* IrSi in Pnma, orthorhombic, vacancy-assisted Al migration, Si-substitutional, in a pair with V_Si, axes chosen so that c > a > b: RPBE on r2SCAN geometries (remark: not checked against measurements) impurity–vacancy binding energy (positive if attractive) 0.10 eV
* monoclinic HfO2, Tc on Hf's site, charge +2, spin 1/2, about C1 symmetry, nucleus: Hf with 7 O at 2.04 to 2.25 Å, 3.42 Å from the atom with the most spin: PBEsol on HSE06 geometries site spin magnetisation (Voronoi-cell integration) 0.006 electrons
* MoN in Pnma, orthorhombic, interstitial O diffusion, O on the N site with that atom kicked out in the ground state, along the fastest diffusion direction, [010], at 1 bar O2, assuming a dilute solution and no compound formation: RPBE + harmonic transition-state theory on rescaled r2SCAN geometries and vibrations (remark: not checked against measurements; the defect's cell may have distorted, which slightly raises its energy; the lowest interstitial has a host atom off its site, which may take a high barrier to reach; in the undisturbed crystal it would dissolve less, bind to vacancies much more strongly and perhaps move faster; the small cell strains the saddle, raising its energy; one saddle of the network is mostly a move of host atoms, with an assumed prefactor; one hop wasn't confirmed by a DFT saddle, so a barrier may be higher; a lower path may have been missed; reaching this path from the most stable site may cost more) base-10 logarithm of the permeability in atoms per meter per second at 100 °C -32.5, base-10 logarithm of the permeability in atoms per meter per second at 400 °C -10.3, base-10 logarithm of the permeability in atoms per meter per second at 800 °C 0.1
* amorphous phase of In-Ga-Zn-O with 2:1:2 cation stoichiometry, O atom (bonded to 1 Ga and 2 Zn at 1.80 to 1.96 Å), sample 6, generated by quenching, no defect introduced: LAK on r2SCAN geometries (remark: such values missed their lab check; a learned potential made the glass) ¹⁷O quadrupolar coupling constant C_Q 3.77 MHz
* reaction Ir(EtCp)(cod)* → Ir(cyclo[C(CHCH3)CHCHCHCH])(cod)* + H* on Ir(211) precovered with 7.7 CO per nm², 1.82 nm² cell, cod: 1,5-cyclooctadiene: rev-vdW-DF2 (remark: this method missed its lab check on clean surfaces' barriers; any barrier to entering the layer is left out) transition-state level on the energy profile, with the gas-phase reactant as zero -1.27 eV
* clean m-ZrO2(001), surface Zr atom (bonded to 6 O, and to S of the adsorbate; 1.1 Å below the adsorbate-free surface's top heavy atom) beside reacted EtSH (split into C2H5S (on Zr) and H (on O)), adsorbed at a surface density of 0.93 × 10¹⁴ per cm²: PBEsol ΔSCF on r2SCAN+rVV10 geometries (remark: its lab check passed, but had no case like this; the surface is metastable, as it has a lower form; other products may be lower; less sure for a transition metal in a compound) zirconium 3d5/2 core-electron binding energy shift (ΔCEBE) from the same level in the substrate 0.12 eV
* CH3NCCH2 adsorbed on Al-terminated Ni2Al3(10-11): RPBE//rev-vdW-DF2 (remark: the same calculation in rev-vdW-DF2 missed its lab check) adsorbate binding energy (negative = attractive) -2.32 eV, ΔE_f (vs. CH4(g), NH3(g), H2(g)) 3.05 eV
* HfO2/SiO2 on (001) Si0.75Ge0.25 coherently strained to silicon, O atom (bonded to 3 Si at 1.77 to 1.89 Å; 2.3 Å from the defect's centre; 1.9 Å into the amorphous SiO2 from the Si0.75Ge0.25/SiO2 interface at the channel's upper face) at a Si dangling bond (backed by one Ge, one O and one Si) with added S (charge +1; at the Si0.75Ge0.25/SiO2 interface at the channel's upper face) in a stack: HSE06 (remark: one small model of the interface; the alloy is an ordered stand-in; the defect has rebonded away from its first site) ground-state intrinsic atomic orbital charge q_IAO of O -0.83 e
* transition state of the gas-phase ligand exchange Ir(acac)(cod) + AlCl3 → Ir(cod)Cl + Al(acac)Cl2, singlet path, step 2 of 2; acac: acetylacetonate, cod: 1,5-cyclooctadiene: ωB97X-D3(BJ) length of the Ir–O bond that is cleaved in the reaction 2.25 angstrom, Mayer bond order (MBO) of the Ir–O bond cleaved during the reaction 0.11, length of the Al–Cl bond that is cleaved in the reaction 2.43 angstrom, Mayer bond order (MBO) of the Al–Cl bond cleaved during the reaction 0.56, Ir–Cl separation for the bond created by the reaction 2.38 angstrom, Ir-Cl Mayer bond order (bond formed by the reaction) 0.53
* OH-terminated amorphous SiO2 (4.1 OH nm⁻²), band of the O-H stretch of weakly hydrogen-bonded OH bonded to Si (one mode per cell) at the reacting site after the step O-H* + SiH3(NiPr2) → O-SiH3* + HNiPr2, 1.5 nm² per periodic cell: r2SCAN+rVV10 (remark: not checked against measurements; one small patch, and a learned potential made the glass; the product may have lower forms) per-cell infrared absorption intensity for light polarized normal to the surface 5.0 km/mol
* Si-rich a-SiN:H with 13 at.% H (Si52N56H16 model), one triplet O2 molecule, lowest-energy interstitial site of one cell, centre 2.16 Å from the nearest pristine host atom, shortest contact with the host O···H 2.08 Å: rev-vdW-DF2 on r2SCAN+rVV10 geometries (remark: not checked against measurements; the glass is a bond-switching model; the search can miss sites where the gas takes an electron or reacts) E(host + dissolved gas) − E(host) − E(free gas) -0.03 eV
* amorphous In-Zn-O with In:Zn = 1:5, Zn atom (bonded to 4 O; 1.67 Å from the defect) at an O vacancy (charge 0; the missing O was bonded to 1 In and 3 Zn; nearest metals Zn at 1.7 Å, Zn at 1.9 Å, Zn at 2.0 Å, In at 2.6 Å and Zn at 3.1 Å): HSE06 on r2SCAN geometries (remark: such values missed their lab check; a learned potential made the glass; it may ionize in a larger cell) C_Q (e²qQ/h) of ⁶⁷Zn 20.6 MHz
* rutile O2Ti, Au(Ti), spin moment 1 μB at q = 0, 0 μB at q = -1, metastable structure at q = 0 and -1: DD-r2SCAN (remark: one charge is never the lowest (negative U); depends on the cell's size; a lower state was found) ΔQ (0/-1) 1.45 amu^½ Å, ΔR_max between charge states 0 and -1 0.13 angstrom
* interstitial oxygen near the interface between amorphous HfO2 and the underlying amorphous Al2O3, 3.2 Å into the amorphous HfO2 from interface 2, bonded to 1 Al + 1 Hf + 1 O at charge +2, bonded to 1 Al + 2 Hf at charge -2, Fermi level at the VBM of amorphous HfO2, against O2 molecules: HISS (remark: one site in one model; its depth differs with its charge; not checked against measurements) formation energy of the defect with charge q = -2 5.45 eV
* substitutional Cl on the O site in amorphous Ga-Zn-O (Ga:Zn = 1:2), O site originally coordinated by two Ga at 1.83 and 1.85 Å and one Zn at 1.99 Å: DD-PBE0 (remark: a learned potential made the glass; not checked against measurements; one site in one model; includes a lasting rearrangement of the glass) Fermi level, counted upwards from the conduction band minimum, at which the ion takes two electrons and parts into a neutral O vacancy and a distant ion (charge +1) -0.33 eV
* the reaction Rh(CH2CHCH2)(CO)2* → Rh(CH2CHCH2)(CO)* + CO* on Rh(111) precovered with 9.9 H per nm², 1.01 nm² cell: r2SCAN+rVV10//rev-vdW-DF2 (remark: the same calculation in rev-vdW-DF2 missed its lab check on clean surfaces' barriers; the slab's lower magnetic state isn't used) E_TS − E_IS, with the adsorbed reactant as initial state 0.16 eV, transition-state level on the energy profile, with the gas-phase reactant as zero -3.36 eV, ΔE_a,app (covered − clean), with gas-phase reference states 0.18 eV
* reaction RuCp2* → Ru(cyclo[CCHCHCHCH])(Cp)* + H* on Ru(10-15) precovered with 1.8 (Cp) per nm², slab cell with a surface area of 1.69 nm²: r2SCAN+rVV10//rev-vdW-DF2 (remark: the same calculation in rev-vdW-DF2 missed its lab check on clean surfaces' barriers) transition-state level on the energy profile, with the gas-phase reactant as zero -2.55 eV
* clean C54-TiSi2(001), O atom (bonded to C, and to Si and Ti of the surface; one of 2 alike) of intact adsorbed Mo(CO)6, adsorbed at a surface density of 0.64 × 10¹⁴ per cm²: r2SCAN on r2SCAN+rVV10 geometries (remark: the thin slab distorts; the surface is metastable, as it has a lower form; at best metastable, as a reacted form is lower) Q_Bader of O (ground state) -1.30 e, net Bader charge of the core-ionized oxygen atom, core-hole charge included -0.83 e, ΔN_Bader of the adsorbate (core-hole state minus ground state, overestimates charge transfer) 0.66, range of initial-state O 1s core-level shifts among like atoms (max − min) 0.08 eV
* C adatom on Si-terminated tetragonal WSi2(112) at an initial Cl coverage of 4.8 nm⁻², slab cell with a surface area of 1.24 nm²: r2SCAN+rVV10//rev-vdW-DF2 (remark: the same calculation in rev-vdW-DF2 missed its lab check on clean surfaces) ΔE_f [CH4(g)/H2(g) reference] 2.52 eV
* (2×1) Si(001) with H termination everywhere else, band of the bend of GeH bonded to Ge and two Si (2 modes per cell) at the reacting site before the step Br* + H* → HBr(g) (at the two atoms of one dimer (Ge-Br and Ge-H)), 2.4 nm² per periodic cell: rev-vdW-DF2 (remark: not checked against measurements) per-cell infrared absorption intensity for light polarized normal to the surface 0.1 km/mol
* reaction Ni(CH2CHCH2)(Cp)* → Ni(CH2CHCH2)* + (Cp)* on Ni/Si-terminated NiSi(111) precovered with 3.5 CH3 per nm², slab cell with a surface area of 1.16 nm²: rev-vdW-DF2 (remark: this method missed its lab check on clean surfaces' barriers; the barrier may be far too high, as the path may not begin at the reactant's lowest pose; the layer rearranges into a higher form than its reference, and a lower one may exist) transition-state level on the energy profile, with the gas-phase reactant as zero -0.48 eV
* GaP, In(i), most stable configuration on the diffusion path: PBEsol (remark: a rival form or path lies close; not checked against measurements) lowest principal value of the defect elastic dipole, q = +1, Fermi energy at the valence-band maximum (expansion positive) 15.6 eV, intermediate principal component of the defect elastic dipole in charge state +1, Fermi energy at the valence-band maximum, positive for a defect that expands the host 16.3 eV, P_1 in the +1 charge state for E_F = E_v (elastic dipole principal values ordered P_1 ≥ P_2 ≥ P_3, positive for dilatation of the crystal) 16.4 eV
* single Hf-for-Si substitution 0.4 Å under the terminating Sc plane of ScSi(010), c shortest, b longest axis (c < a < b): RPBE on rescaled rev-vdW-DF2 geometries (remark: the same calculation in rev-vdW-DF2 missed its lab check on pure metals; run without spin, though it may be magnetic; reference state: run without spin, though it may be magnetic) seg. energy (ref. like site at depth 5.4 Å, negative favors this site) -0.52 eV
* OH-terminated amorphous InGaZnO4 (6.9 OH nm⁻²), band of the symmetric Si-O stretch of O bonded to Ga and Si (mixed with the bend of OH bonded to Ga and In; Ga-O stretch of O bonded to Ga and Si; one mode per cell) at the reacting site after the step O-H* + O-SiH3* → (O)2SiH2* + H2 (earlier: SiH3(NiPr2) binds at O-H and loses NiPr2 as HNiPr2), 1.2 nm² per periodic cell: PBEsol (remark: not checked against measurements; one small patch, and a learned potential made the glass; the product may have lower forms) per-cell infrared absorption intensity for light polarized normal to the surface 44 km/mol